Calculated properties

When Mg6CdZnO8 (P4/mmm) is calculated with r2SCAN shifted to the HSE06 gap, the static refractive index n(0) is 1.81, the high-frequency dielectric constant is 3.27, the index of refraction n for 589 nm light is 1.84, the long-wavelength refractive-index anisotropy is 0.018, the birefringence at 589 nm is 0.021 and the νd is 43. We ran r2SCAN+rVV10 on the barium bismuth gold telluride BaBiAuTe3 (P21/m, no. 11) and found that its VBM-referenced center of mass of the occupied Au 5d partial DOS is -4.00 eV, its occupation n_5s per Te atom is 1.9, its VBM-referenced center of mass of the occupied Te 5s partial DOS is -11.12 eV, its occupation n_5p per Te atom is 4.7 and its VBM-referenced center of mass of the occupied Te 5p partial DOS is -2.59 eV.